ordered Ba0.5Ca0.5Si2 in No. 20; LDA (remark: doubtful: it includes the strain energy of another functional's geometry); energy of mixing from BaSi2 and CaSi2 in the P4332 structure 8.449 meV/atom